According to rev-vdW-DF2, monoclinic AlB4N4P (Cm) has a formation energy of -0.74 eV/atom. According to SevenNet-l3i5 (machine-learned potential), tetragonal NiCoAl2 (P4/mmm) has a formation energy of -0.66 eV/atom. According to LAK, AgAuSSe (R3m) (remark: doubtful: it includes the strain energy of another functional's geometry) has a formation energy of 0.08 eV/atom. According to DFT-PBEsol, monoclinic HfZrSe4 (P2_1/m) has a formation energy of -1.28 eV/atom.